Computed values

According to r2SCAN+U, tetragonal Sr₃Fe₂RhO₉ (space group P4/mmm) has a reflection dip wavelength λ_dip of 470 nm and a minimum reflectance of the dip of 22 %. At the r²SCAN level, orthorhombic TiV₂Cr₂ (space group Cmcm) shows a largest spin magnetic moment in an atom-centered sphere of 2.10 μB. According to r²SCAN, tetragonal MnPd₂Au₉ (space group P4/mmm) has a density of states at the Fermi level with spin-orbit coupling of 0.33 per eV per atom. According to r2SCAN+rVV10, trigonal GaAlTeS (space group P3m1) has a dE_g/dP of -123 meV/GPa, a computed band gap volume deformation potential of 2.91 eV, a computed logarithmic volume derivative of the minimum direct bandgap of -0.14 eV and a bulk modulus of 23.6 GPa. According to r²SCAN, orthorhombic KInMo₂O₈ (space group Pnma) has an energy above hull (E_hull) of 0.0 meV atom⁻¹, a cohesive energy per atom of 5.24 eV per atom and a density of 4.11 g/cc. According to r²SCAN, tetragonal Ba₂InGa₄Sn₃ (space group P4̄m2) has a number of 5p electrons per barium atom in filled states of 6.0, a mean energy of the filled barium 5p states measured from the Fermi level of -14.43 eV, a number of 5s electrons per indium atom in filled states of 1.2, a mean energy of the filled indium 5s states measured from the Fermi level of -5.39 eV, a number of 5p electrons per indium atom in filled states of 2.1 and a mean energy of the filled indium 5p states measured from the Fermi level of -3.34 eV. According to r2SCAN+rVV10, rhombohedral C₁₂H₉O₃PSe (space group R3c) has an energy separation between the two highest valence bands of 0.00 eV. At the r²SCAN level, cubic Y₂AgGa (space group Fm3̄m) shows a bare Drude plasma energy of 3.09 eV, an energy of the lowest-lying plasmon of 5.13 eV, a Q_LSP (−ε′/ε″) at 633 nm of 0.10, a solar absorptance α_s (opaque) of 47 %, a visible light transmission (VLT) through a 10 nm film of 30 % and an average interband contribution to Im(ε) in the 800–2500 nm range of 29. According to r2SCAN+rVV10, triclinic C₁₂H₁₆Br₂O₂ (space group P1̄) has a hole effective mass along a direction 13° from [111] of 5.3 m0, a hole effective mass at 17° from the normal to the ab plane of 17 m0 and a hole effective mass along a direction 14° from [11̄0] of 18 m0. At the r²SCAN level, tetragonal Ca₂AgAu₄Ga₃ (space group P4̄m2) shows a mean atoms-in-molecules (AIM) basin volume for Ca of 14.6 Å³, a mean atoms-in-molecules (AIM) basin volume for Ag of 20.5 Å³, a mean atoms-in-molecules (AIM) basin volume for Au of 26.6 Å³ and a mean atoms-in-molecules (AIM) basin volume for Ga of 16.9 Å³. At the r²SCAN level, monoclinic PdAg₆Au₂ (space group C2/m) shows a mean atoms-in-molecules (AIM) basin volume for Pd of 17.6 Å³, a mean atoms-in-molecules (AIM) basin volume for Ag of 16.4 Å³ and a mean atoms-in-molecules (AIM) basin volume for Au of 19.1 Å³. According to r2SCAN+U, K2Fe(SeO4)2·2H2O (space group P-1) has an electric field gradient V_zz at Se of -2.75 ×10²¹ V/m² and an asymmetry parameter η of the Se EFG tensor of 0.90.